Computed values

Q: What does r2SCAN+rVV10 with HSE06 band edges give for a S interstitial in Bi2OS2 (P4/nmm, #129)?
A: The zero phonon line (hole capture at charge +3) is 0.71 eV, the relaxation energy (hole capture at charge +3) is 0.52 eV, the mean phonon energy (hole capture at charge +3) is 33 meV and the classical barrier to nonradiative capture (hole capture at charge +3) is 0.02 eV.

Task: estimate the r2SCAN with HSE06 band edges result for Ni on Ag's site in Ag3BO3 (R-3c).
Answer: zero phonon line (hole capture at charge 0) 1.34 eV, relaxation energy (hole capture at charge 0) 0.33 eV, mean phonon energy (hole capture at charge 0) 56 meV, classical barrier to nonradiative capture (hole capture at charge 0) 0.78 eV, emission peak if radiative (hole capture at charge 0) 1.01 eV and emission width at 300 K (hole capture at charge 0) 0.36 eV

Task: estimate the r2SCAN with HSE06 band edges result for S on Cl's site in Pb2NbO2(SeO3)2Cl (P21) (remark: further charges may be stable).
Answer: zero phonon line (electron capture at charge 0) 2.09 eV

Task: estimate the r2SCAN with HSE06 band edges result for an Ag antisite on the Mg site in AgMgAsO4 (I-4, #82) (remark: further charges may be stable).
Answer: zero phonon line (electron capture at charge 0) 1.27 eV, relaxation energy (electron capture at charge 0) 0.91 eV, mean phonon energy (electron capture at charge 0) 55 meV and classical barrier to nonradiative capture (electron capture at charge 0) 0.04 eV

Q: What does r2SCAN with HSE06 band edges give for a P substitutional on S in SrS3 (P-421m, #113) (site 2c at 0 0.5 0.19) (remark: further charges may be stable)?
A: The zero phonon line (electron capture at charge 0) is 1.50 eV, the relaxation energy (electron capture at charge 0) is 0.51 eV, the mean phonon energy (electron capture at charge 0) is 31 meV, the lower bound on the Huang Rhys factor (electron capture at charge 0) is 16.5, the classical barrier to nonradiative capture (electron capture at charge 0) is 0.47 eV and the emission peak if radiative (electron capture at charge 0) is 0.98 eV.

Task: estimate the r2SCAN+rVV10 with HSE06 band edges result for a Sn substitutional on In in InGaS3 (Cmc21, #36).
Answer: zero phonon line (hole capture at charge 0) 1.94 eV, relaxation energy (hole capture at charge 0) 0.43 eV, mean phonon energy (hole capture at charge 0) 32 meV, lower bound on the Huang Rhys factor (hole capture at charge 0) 13.4, classical barrier to nonradiative capture (hole capture at charge 0) 1.32 eV and emission peak if radiative (hole capture at charge 0) 1.51 eV

Q: What does r2SCAN with HSE06 band edges give for a missing H atom in NaLiB2N2H10 (P-1, #2) (site 2i at 0.47 0.59 0.62) (remark: further charges may be stable)?
A: The zero phonon line (hole capture at charge 0) is 3.50 eV, the relaxation energy (hole capture at charge 0) is 1.86 eV, the mean phonon energy (hole capture at charge 0) is 98 meV, the classical barrier to nonradiative capture (hole capture at charge 0) is 0.36 eV, the emission peak if radiative (hole capture at charge 0) is 1.64 eV and the emission width at 300 K (hole capture at charge 0) is 1.03 eV.

Q: What does r2SCAN with HSE06 band edges give for a missing H atom in KGaH4 (Pnma, #62) (site 8d at 0.08 0.02 0.82) (remark: further charges may be stable)?
A: The zero phonon line (hole capture at charge 0) is 3.87 eV, the relaxation energy (hole capture at charge 0) is 2.32 eV, the mean phonon energy (hole capture at charge 0) is 58 meV, the classical barrier to nonradiative capture (hole capture at charge 0) is 0.26 eV, the emission peak if radiative (hole capture at charge 0) is 1.56 eV and the emission width at 300 K (hole capture at charge 0) is 0.96 eV.

Q: What does r2SCAN+rVV10 with HSE06 band edges give for O on Br's site in K2SeBr6 (P4/mnc) (site 4e at 0 0 0.24)?
A: The zero phonon line (electron capture at charge 0) is 1.30 eV, the relaxation energy (electron capture at charge 0) is 0.94 eV, the mean phonon energy (electron capture at charge 0) is 19 meV and the classical barrier to nonradiative capture (electron capture at charge 0) is 0.04 eV.

Task: estimate the DD-RSH-CAM result for a Ti interstitial in tausonite (SrTiO3) (remark: The perfect crystal gains by a distortion that a defect or a carrier set off in the larger supercell, so it is probably unstable at 0 K, and these numbers are for the undistorted form).
Answer: zero phonon line (hole capture at charge +3) 2.83 eV, relaxation energy (hole capture at charge +3) 2.06 eV, mean phonon energy (hole capture at charge +3) 41 meV, lower bound on the Huang Rhys factor (hole capture at charge +3) 50.5 and classical barrier to nonradiative capture (hole capture at charge +3) 0.07 eV

Q: What does r2SCAN with HSE06 band edges give for Sb on Ge's site in Na4GeO4 (P-1)?
A: The zero phonon line (hole capture at charge 0) is 3.18 eV, the relaxation energy (hole capture at charge 0) is 2.13 eV, the mean phonon energy (hole capture at charge 0) is 34 meV, the lower bound on the Huang Rhys factor (hole capture at charge 0) is 63.6, the classical barrier to nonradiative capture (hole capture at charge 0) is 0.13 eV and the emission peak if radiative (hole capture at charge 0) is 1.05 eV.

Task: estimate the r2SCAN with HSE06 band edges result for O vacancy in Na4PbO4 (P-1) (site 2i at 0.01 0.69 0.62) (remark: further charges may be stable).
Answer: zero phonon line (hole capture at charge 0) 1.53 eV, relaxation energy (hole capture at charge 0) 0.70 eV, mean phonon energy (hole capture at charge 0) 38 meV, lower bound on the Huang Rhys factor (hole capture at charge 0) 18.2, classical barrier to nonradiative capture (hole capture at charge 0) 0.24 eV and emission peak if radiative (hole capture at charge 0) 0.83 eV

Q: What does r2SCAN+rVV10 with HSE06 band edges give for Se vacancy in SrLaAgSe2S (Cmcm) (remark: further charges may be stable)?
A: The zero phonon line (electron capture at charge +2) is 1.33 eV, the relaxation energy (electron capture at charge +2) is 0.66 eV, the mean phonon energy (electron capture at charge +2) is 14 meV, the lower bound on the Huang Rhys factor (electron capture at charge +2) is 48.3, the classical barrier to nonradiative capture (electron capture at charge +2) is 0.17 eV and the emission peak if radiative (electron capture at charge +2) is 0.67 eV.

Task: estimate the r2SCAN with HSE06 band edges result for a missing Ba atom in KBaYSi2O7 (P21/c, #14) (remark: further charges may be stable).
Answer: zero phonon line (electron capture at charge -1) 4.77 eV, relaxation energy (electron capture at charge -1) 1.40 eV, mean phonon energy (electron capture at charge -1) 66 meV, lower bound on the Huang Rhys factor (electron capture at charge -1) 21.2, classical barrier to nonradiative capture (electron capture at charge -1) 2.04 eV and emission peak if radiative (electron capture at charge -1) 3.37 eV

Q: What does r2SCAN with HSE06 band edges give for a Gd substitutional on Nb in GaNbO4 (C2/m, #12)?
A: The zero phonon line (electron capture at charge -1) is 2.50 eV, the relaxation energy (electron capture at charge -1) is 1.07 eV, the mean phonon energy (electron capture at charge -1) is 56 meV, the lower bound on the Huang Rhys factor (electron capture at charge -1) is 19.3, the classical barrier to nonradiative capture (electron capture at charge -1) is 0.48 eV and the emission peak if radiative (electron capture at charge -1) is 1.43 eV.

Task: estimate the HSE result for a Fe interstitial defect in molybdenite (MoS2) (P63/mmc, #194).
Answer: zero phonon line (electron capture at charge +2) 0.98 eV, relaxation energy (electron capture at charge +2) 0.09 eV, emission peak if radiative (electron capture at charge +2) 0.88 eV and emission width at 300 K (electron capture at charge +2) 0.17 eV